First-principles data

Calculations on monoclinic Ni₁₇PtSi₆ (C2) with r2SCAN meta-GGA yield a cell length a of 9.368 Å, a unit cell dimension b of 8.641 Å and a length of lattice vector c of 6.381 Å. With PET-OMat-S (machine-learned potential), we obtain for tetragonal ordered Ta₀.₂Nb₀.₈Mn (P4/mmm) a C44 of 69.46 GPa, a Poisson's ratio (Voigt–Reuss–Hill average) of 0.311, an isotropic aggregate VP of 5.932 km/s, a transverse elastic wave velocity in the polycrystal of 3.105 km/s and a Debye temperature from elastic wave velocities of 424.5 K. Calculations on tetragonal Ni₅Cu(101) (P4/mmm) (4.8 Å film) with PBEsol+SOC yield an electronic DOS in a window of about ±0.2 eV centered on the Fermi energy of 1.748 states/eV per atom, a maximum atom-resolved spin moment of 0.739 μB and a largest magnitude of the atomic orbital moment μL of 0.101 μB. With r2SCAN meta-GGA, we obtain for tetragonal ordered Hf₁.₅Zr₀.₅Pd(110) (P4mm) (4.6 Å film) an average nearest-neighbor distance ⟨dNN⟩ of 2.693 Å, a geometric slab thickness excluding atomic radii of 2.573 Å and a shortest interatomic distance of 2.587 Å. With r2SCAN+SOC, we obtain for the (100) surface of RhPt8Pd2 (C2/m) (20.3 Å film) a vacuum work function of 5.00 eV. With MACE-MPA-0 (machine-learned potential), we obtain for orthorhombic Ru₄Co₄Ni₃Rh (Fmm2) a transverse elastic wave velocity in the polycrystal of 3.385 km/s and a Debye temperature from elastic wave velocities of 485.0 K. Calculations on rhombohedral AgBC₄P₃N (R3m) with DFT (PBEsol) (remark: doubtful: the cell and its end members may not have kept one structure) yield a formation energy referenced to the P4̄3m phases of AgBC₄N₄ and AgBC₄P₄ of -24.48 meV per atom. With TASK, we obtain for rhombohedral In₂AlN₃ (R3) a computed maximum gap around the Fermi energy of 1.599 eV and a computed energy gap between occupied and unoccupied states of 1.599 eV. Calculations on the (11-20) surface of KMnSbI6 (P312) (11.3 Å film) with DFT (PBEsol) yield an ionization potential (IP) of 5.53 eV. Calculations on anti-B-sesquioxide-type Mg₃N₂(100) (C2/m) (15.3 Å film) with DFT-LDA yield a CBM depth below vacuum of 3.65 eV. With HSE06 hybrid DFT, we obtain for the (100) surface of SrMnGe (P4/nmm) (7.9 Å film) a net spin moment of 1.00 μB per atom. With DFT (PBEsol), we obtain for a neutral vacancy on the Ge sublattice in tetragonal SrPd₂GeP (I4mm) (25-atom cell, from the pure elements) an E_form of 1.46 eV. With r2SCAN meta-GGA, we obtain for orthorhombic ordered InP₀.₄Sb₀.₆(010) (Immm) (5.8 Å film) a surface energy γ of 0.31 J m⁻². Calculations on tetragonal Ta₅Mn₄Rh(110) (P4/mmm) (8.5 Å film) with HSE06 hybrid DFT yield a computed Eg of 0.00 eV. With r2SCAN meta-GGA, we obtain for tetragonal CrRhPt₁₄ (P4/mmm) (remark: doubtful) an electronic DOS in a window of about ±0.4 eV centered on the Fermi energy of 1.247 states/eV per atom, a spin polarisation near the Fermi level of 17.31 % and a maximum atom-resolved spin moment of 3.093 μB. With HSE06 hybrid DFT, we obtain for Sn substituting for Sb (site 2 of 4) in In2Al3PSb4 (Imm2) (1 in 20) (remark: doubtful) a total spin moment per cell of 0.251 μB and a maximum atom-resolved spin moment of 0.034 μB.